DFT results

Task: estimate the DFT-r2SCAN result for the (210) surface plane of L12 Al3Ho.
Answer: WF 3.5 eV

Q: What does DFT-r2SCAN give for the (100) surface of Cu9Al27SbAs17Se18 (Pmm2) (remark: may be polar)?
A: The surface formation energy is 0.7 J/m2.

Task: estimate the DFT-HSE06 result for SrCaHf2O6 (Imm2).
Answer: calculated energy band gap 5.8 eV

Q: What does DFT-r2SCAN give for Ba3Sc4O9 (R-3)?
A: The shear elastic modulus is 67 GPa and the modulus of elasticity is 172 GPa.

Q: What does DFT-r2SCAN give for SrCa3Cu (P21/m)?
A: The E_f is 0.0 eV atom⁻¹.

Task: estimate the DFT-r2SCAN result for InPtDy (No. 62) (remark: 4f moments left out).
Answer: magnetic moment 0.0 μB per atom

Q: What does r²SCAN+rVV10 give for Nd8P4S3 (No. 12)?
A: The E_f is -1.9 eV atom⁻¹.

Q: What does RPBE give for the (100) surface plane of Zn3Ti3N (No. 227) (slab: large)?
A: The O adsorption energy (RPBE) is -2.664 eV.

Q: What does DFT-r2SCAN give for Bi2La2Ca (No. 127)?
A: The magnetic moment is 0.0 μB per atom.

Q: What does DFT-HSE06 give for rock-salt CaO?
A: The calculated direct gap E_g^dir is 5.73 eV.
When it is measured, the smallest direct gap is 6.88 eV (NaCl type, single crystal, 2 K, direct gap at X point).

Task: estimate the DFT-r2SCAN result for the (001) surface of Mg2TiO4 (P4122).
Answer: surface formation energy 1.2 J/m2

Q: What does DFT-r2SCAN give for the (111) surface plane of MgF2 (No. 61)?
A: The surface formation energy is 0.7 J/m2.